At the r²SCAN ΔSCF level, the V_Ge–Ga_Ge center in germanium-I (at the measured lattice, charge -1, atom: Ge with 1 Ga at 2.42 Å and 3 Ge at 2.44 to 2.47 Å, 2.4 Å from the defect) (remark: such values missed their lab check; the ground state's spin is unsure; one k-point can split like atoms by about 0.3 eV) shows a Ge 2p core-level shift (CLS) referenced to the ideal bulk crystal of -0.43 eV, an initial-state Ge 2p binding-energy shift with respect to the pristine crystal of -0.39 eV and a ΔEB(Ge 2p) due to final-state effects (vs. the pristine host) of -0.04 eV.

According to r²SCAN ΔSCF on HSE06 geometries, a Ge atom (bonded to 1 H at 1.66 Å and 4 Ge at 2.43 to 2.78 Å; bonded to the added H; 6.8 Å into the Ge from the interface) at interstitial H (charge -1; 7.8 Å into the Ge from the interface) in a stack of GeO2 layer on the (001) surface of germanium (remark: atoms' shifts narrowly missed their lab check; one small model of the interface) has a Ge 2p CLS vs. the same atom with the defect absent of -0.49 eV.

According to PBEsol ΔSCF on r²SCAN geometries, Rh_Ge in argutite (germania) (charge -1, atom: Ge with 6 O at 1.84 to 1.92 Å, 2.9 Å from the defect) (remark: such values missed their lab check) has a Ge 2p core-level shift (CLS) referenced to the ideal bulk crystal of -0.58 eV.